Computed values

With r²SCAN+rVV10, we obtain for TiCl4 adsorbed on Si0.5Ge0.5(100), with OH on each dimer's Si and H on its Ge, on alternate sides of the row (coverage 0.82 per nm², intact) (remark: one random arrangement of the alloy) a shortest Ti_ads–O_surf bond distance of 2.18 angstrom, a shortest H···Cl hydrogen-bond distance (surface O-H donor) of 2.36 angstrom and a largest Ti-Cl bond length change, adsorbed minus free molecule of 0.062 angstrom. Calculations on Ti(OEt)4 adsorbed on hydroxylated α-Al2O3(0001), with 15.3 bridging OH per nm² (coverage 0.73 per nm², intact) with r²SCAN+rVV10 yield a shortest Ti_ads–O_surf bond distance of 2.25 angstrom, a min. d(H···O), H-bond with surface O-H as the donor of 1.77 angstrom, a largest Ti-O bond length change, adsorbed minus free molecule of 0.066 angstrom and a largest C-O bond length change, adsorbed minus free molecule of 0.013 angstrom. With r²SCAN+rVV10, we obtain for Ti(NMe2)4 adsorbed on bare anatase TiO2(101) (coverage 0.52 per nm², intact) (remark: partly dissociated, with a bond stretched by over 18%; at best metastable, as a reacted form is lower in r2SCAN+rVV10) a shortest Ti_ads–O_surf bond distance of 2.17 angstrom, a shortest N_ads–Ti_surf bond distance of 2.09 angstrom, a largest Ti-N bond length change, adsorbed minus free molecule of 0.377 angstrom, a largest C-N bond length change, adsorbed minus free molecule of 0.029 angstrom and a largest C-H bond length change, adsorbed minus free molecule of -0.013 angstrom.